When Ba₂Pd₄PNSb₂ [No. 99] is calculated with GGA-PBE (remark: doubtful: it includes the strain energy of another functional's geometry), the energy of mixing from BaPd2PSb and BaPd2NSb in the P4mm structure is 28.67 meV/atom.

We ran PET-OMat-S (machine-learned potential) on Ba₄Pd₈PN₃Sb₄ [No. 107] (remark: doubtful: the cell and its end members may not have kept one structure) and found that its energy of mixing from BaPd2PSb and BaPd2NSb in the P4mm structure is 15.94 meV/atom.